Calculated properties

HSE06 predicts that the metavariscite AlPO4·2H2O (010) surface (top layer H, then O and OH, from the bulk band edges) has a VBM depth below vacuum of 8.71 eV.
r2SCAN+rVV10 predicts that the Pr(HPO3)(H2PO2)·2H2O (010) surface (P212121) (top layer HO, then H, from the bulk band edges) (remark: 4f levels left out) has a VBM depth below vacuum of 7.33 eV.